Computed values

crystal & case & theory & Ta 6s AO contribution to the ionized MO (vertical ionization) [%] & proportion of the orbital vacated on vertical ionisation lying outside the occupied shells of the free atoms [%] & RMS radius of the vertically ionized orbital [Å] \\
\hline
gaseous TaF & name: tantalum monofluoride & ωB97M-V//ωB97X-D3(BJ) & 90 & 6 & 1.9 \\